Calculated properties

Task: estimate the PBEsol+D3(BJ) result for Ag3AsS4 (Pmn21) (+6.75% shear strain between [100] and [010]).
Answer: theoretical band gap 0.52 eV

Task: estimate the PBEsol+DMFT result for Al2FeMn4O (No. 164).
Answer: largest lasting moment of a d shell in the paramagnet 3.132 μB and largest instantaneous moment of a d shell 3.426 μB

Q: What does r²SCAN give for HfCs4O4 (No. 12)?
A: The mean electron effective mass is 0.97 m_e.

Task: estimate the HSE result for scheelite-type ScVO4 (I41/a) (+0.5% biaxial strain in the (001) plane).
Answer: lattice constant a 4.873 Å, lattice constant c 10.60 Å, density 4.219 g/cm³, mean distance to the nearest neighbour 1.801 Å, shortest distance from V to its first shell of neighbours 1.719 Å and longest distance from V to its first shell of neighbours 1.719 Å
In experiments on unstrained ScVO4 (I41/amd), the density is 3600 kg/m³.